DFT results

Cd4S3Se (C2/m), ε_biax = -0.5% in the (001) plane
functional: r2SCAN meta-GGA
E_strained − E_unstrained: 0.597 meV/atom
average in-plane normal stress (+ tensile, − compressive): -0.691 GPa

In4Te2SeS, 2D slab, uniaxial strain of +1.5% parallel to the shortest primitive vector
functional: GGA-PBE
E_strained − E_unstrained: 0.833 meV/atom
uniaxial stress (tension positive): 0.622 N/m

SnGeSi2O8 (C2), uniaxial ε_[100] = +1.6%, ε_⊥ = 0
functional: SevenNet-0 (machine-learned potential)
E_strained − E_unstrained: 0.462 meV/atom
uniaxial tensile stress (negative in compression): 0.547 GPa

gamma-H2CdO2, uniaxial [100] strain of +2%
functional: GGA-PBEsol
E_strained − E_unstrained: 0.472 meV/atom
uniaxial tensile stress (negative in compression): 0.837 GPa

α-quartz-type GaAsO4 (P3121), under biaxial strain of +1.6% in the (10-10) plane, other dimensions fixed
functional: GGA-PBEsol
E_strained − E_unstrained: 1.368 meV/atom
average in-plane normal stress (+ tensile, − compressive): 1.350 GPa

In5P3Sb2 (Cm), ε_biax = +3.6% in the (001) plane
functional: r2SCAN+rVV10
E_strained − E_unstrained: 20.54 meV/atom
average in-plane normal stress (+ tensile, − compressive): 3.085 GPa

Ni4GeSi3 (Pm), ε_biax = -3% in the (001) plane
functional: MACE-MPA-0 (machine-learned potential)
E_strained − E_unstrained: 17.87 meV/atom
average in-plane normal stress (+ tensile, − compressive): -7.869 GPa

Ti8C5 (R-3m), ε_biax = -3.6% in the (0001) plane
functional: PET-OMat-S (machine-learned potential)
E_strained − E_unstrained: 42.62 meV/atom
average in-plane normal stress (+ tensile, − compressive): -16.13 GPa